DFT results

Q: What does r²SCAN on r²SCAN+rVV10 geometries give for the adsorbed product of the step AlHMe2 → AlMe2* + H* on bare Ir(111) (coverage 0.98 per nm²) (remark: the product may have lower forms)?
A: The adsorbate-modified work function is 4.88 eV.

Q: What does r²SCAN on r²SCAN+rVV10 geometries give for intact adsorbed iPrOH on clean Al(111) surface (at a coverage of 0.91/nm²)?
A: The adsorbate-modified work function is 3.08 eV.

Task: estimate the r²SCAN on r²SCAN+rVV10 geometries result for reacted ZnMe2 (split into CH3Zn (on Ru) and CH3 (on Ru)) on O-precovered Ru(0001) (0.25 ML, hcp sites, 2×2) (at a coverage of 0.99/nm²) (remark: other products may be lower).
Answer: adsorbate-modified work function 5.14 eV

Task: estimate the r²SCAN on r²SCAN+rVV10 geometries result for the adsorbed product of the step NH3 → NH2* + H* (NH3 dissociates at a bond to H) on clean Ni(111) surface (at a coverage of 1.20/nm²) (remark: the product may have lower forms).
Answer: adsorbate-modified work function 4.47 eV

Q: What does r²SCAN on r²SCAN+rVV10 geometries give for intact adsorbed CF2 on TiN(100) (clean surface) (at a coverage of 0.86/nm²)?
A: The adsorbate-modified work function is 3.26 eV.

Q: What does r²SCAN on r²SCAN+rVV10 geometries give for the adsorbed product of the step C5H5* → C5H4* + H* (earlier: Cp is adsorbed alone) on clean Cu(111) surface (at a coverage of 1.14/nm²) (remark: the product may have lower forms)?
A: The adsorbate-modified work function is 4.44 eV.

Q: What does r²SCAN on r²SCAN+rVV10 geometries give for intact adsorbed ZnMe2 on TiSi₂(001) (Strukturbericht C54, clean surface) (at a coverage of 0.64/nm²) (remark: the thin slab distorts; the surface is metastable, as it has a lower form)?
A: The adsorbate-modified work function is 3.71 eV.

Q: What does r²SCAN on r²SCAN+rVV10 geometries give for reacted Mo(CO)6 (split into C5MoO5 (on Ta) and CO (on Ta)) on bare θ-TaN(0001), ending in Ta (coverage 1.12 per nm²) (remark: the surface is metastable, as it has a lower form; other products may be lower)?
A: The adsorbate-modified work function is 4.96 eV.

Q: What does r²SCAN on r²SCAN+rVV10 geometries give for reacted SiMeCl3 (split into CH3Si (on Mo) and 3 × Cl (on Mo)) on clean Mo(110) surface (at a coverage of 0.89/nm²) (remark: other products may be lower)?
A: The adsorbate-modified work function is 4.21 eV.

Task: estimate the r²SCAN on r²SCAN+rVV10 geometries result for intact adsorbed pyridine on bare Ta(110) (coverage 0.81 per nm²).
Answer: adsorbate-modified work function 4.11 eV